Computed values

RPBE//rev-vdW-DF2 predicts that Ru(C₂H₅)F₄_ads → Ru(C₂H₄)F₄_ads + H_ads on aluminum-terminated RuAl(100) has an activation barrier from the adsorbed reactant of 2.47 eV. r2SCAN predicts that an O atom (bonded to 3 In and 1 Ga; 3.60 Å from the defect) at interstitial H (charge +1; as a hydroxyl; nearest metals In at 2.7 Å, In at 2.7 Å, Ga at 2.8 Å, In at 2.8 Å and In at 2.9 Å) in amorphous In-Ga mixed oxide with a molar In-to-Ga ratio of 1:1 (remark: such values missed their lab check; a learned potential made the glass; includes a lasting rearrangement of the glass) has a quadrupole coupling C_Q of ¹⁷O of 2.22 MHz and a field-gradient asymmetry η of 0.61. scalar-relativistic CCSD(T) gives a pair of neutral S and Hg atoms in vacuum (lowest electronic state found, head-on collision, by centre-of-mass energy) (remark: not checked against measurements) a distance of closest approach (at 1 eV) of 1.919 Å, a distance of closest approach (at 3 eV) of 1.787 Å, a distance of closest approach (at 10 eV) of 1.580 Å, a distance of closest approach (at 30 eV) of 1.348 Å, a distance of closest approach (at 100 eV) of 1.075 Å and a distance of closest approach (at 300 eV) of 0.843 Å. r2SCAN + one-dimensional multiphonon theory with HSE06 coupling gives a vacancy of In in CuAu-I ordered InGaAs2 in P-4m2 (net spin 2 μB at charge -1 and 1 μB at charge -2) (remark: one charge would lose its carrier to a band; the carrier changes its orbital on the way; from an extrapolated curve; other routes probably dominate; such values missed their lab check badly, and real capture can be far faster) a direct multiphonon capture cross-section at 300 K (hole capture at charge -2) of 2.1e-15 cm². HSE06 on r2SCAN geometries gives a Zn atom (bonded to 4 O and 1 H; to 4 O without the defect; 1.94 Å from the defect) at interstitial H (charge -1; as H on metal; nearest metals In at 1.8 Å, Zn at 1.9 Å, Zn at 2.1 Å, Zn at 2.3 Å and In at 3.2 Å) in InGaZnO₄ (amorphous, quench rate = 3 K/ps) (remark: such values missed their lab check; a learned potential made the glass; usually not the lowest form at this charge; includes a lasting rearrangement of the glass) a quadrupole coupling C_Q of ⁶⁷Zn of 11.0 MHz. LAK on r2SCAN geometries gives an O atom (bonded to 2 Ga and 1 Zn; to 3 Ga and 1 Zn without the defect; 1.90 Å from the defect) at an O vacancy (charge 0; the missing O was bonded to 3 Ga; nearest metals Ga at 1.5 Å, Ga at 1.6 Å, Ga at 2.2 Å, Ga at 3.4 Å and Ga at 3.7 Å) in amorphous Ga-Zn oxide (Ga:Zn = 5:1) (remark: such values missed their lab check; a learned potential made the glass) a quadrupole coupling C_Q of ¹⁷O of 5.04 MHz. PBEsol on r2SCAN geometries gives slip by 1/2[11-1] on (112) in TaAl3 in I4/mmm (between atomic planes 2.29 Å apart) (remark: not checked against measurements) a unstable stacking fault energy (relaxed only along the normal) of 1779 mJ/m². CCSD(T)//ωB97X-D3(BJ) predicts that the reaction ReS₂(g) → ReS(g) + S(g) (remark: not checked against measurements; some of this molecule's thresholds have a large triples correction; a ground state's spin is unsure) has a bond dissociation energy at 0 K of 5.07 eV. r2SCAN-D4/SMD//B3LYP-D4 gives the aqueous reaction H2O + [P(O)2(OH)(OP(O)(OH)2)]⁻ → H3PO4 + [P(O)2(OH)2]⁻ (undissociated molecules at 1 mol/L in pure water, no explicit solvent) (remark: checked against only a few measurements) a Gibbs energy of reaction at 25 °C of 2.6 kJ/mol. PBE0-D3(BJ)//ωB97X-D3(BJ) predicts that the gas-phase dissociation tBuOH → OtBu + H (parent molecule: tert-butanol) (remark: not checked against measurements) has a bond dissociation energy at 0 K of 4.29 eV. r2SCAN-D4//ωB97X-D3(BJ) predicts that the electron-attachment-induced fragmentation of an isolated Zn(O₂CH)₂ molecule into isomerized Zn(O₂CH)⁻ and O₂CH (remark: not checked against measurements) has a thermochemical threshold energy at 0 K of 2.34 eV. r2SCAN gives 3C-SiC:Sb (F-43m, 1.56% of C sites, [Sb] = 7.6×10²⁰ cm⁻³) (periodic array of neutral dopants, at the undoped r2SCAN lattice) (remark: the same calculation in HSE06 missed its lab check) a change from spin-orbit coupling in the optical effective mass (undoped host with as many electrons in rigid bands) of 0.0 %. transition-state theory on ωB97M(2)//ωB97M-V with Lindemann falloff predicts that the gas-phase reaction BH3 → BH + H2 (remark: the same calculation in ωB97M-V missed its lab check on main-group rates) has a log10 of the rate constant in s⁻¹ (300 °C, in 100 Pa of N2) of -22.2. rev-vdW-DF2 gives Al(C₂H₅)(acetylacetonate) adsorbed on Al/Co-terminated CoAl(110) (acac: acetylacetonate) (remark: this method missed its lab check; the program warned about an electronic state) a formation energy (against Al(s), CH4(g), H2O(g) and H2(g)) of 2.75 eV. rev-vdW-DF2//r2SCAN+rVV10 predicts that the reaction H* + H* → H2(g) (recombinative desorption) at the two atoms of one dimer (Si-H and Si-H) on H-terminated Si₀.₇₅Ge₀.₂₅(001)-(2×1) at the in-plane lattice parameter of Si (−1.0% strain) (2.36 nm² cell) (remark: r2SCAN+rVV10 missed its lab check on barriers; one random arrangement of the alloy) has an activation barrier of 2.50 eV and a reverse barrier (from the adsorbed products) of 0.66 eV. B2GP-PLYP-D3(BJ)//ωB97X-D3(BJ) predicts that gaseous RhF5 (name: rhodium pentafluoride) (remark: not checked against measurements; spin-contaminated) has an anion vertical detachment energy of 6.24 eV.